Ni6Ca3SiB2 in R-3m, #166
functional: DFT-r2SCAN
remark: metallic, and in good metals electrons carry most of the heat
Pugh's ratio B/G: 1.95
speed of longitudinal sound waves: 6.00 km/s
transverse elastic wave velocity v_t: 3.31 km/s
average acoustic velocity: 3.69 km/s
characteristic Debye temperature Θ: 463 K
minimum phonon thermal conductivity: 1.2 W/m-K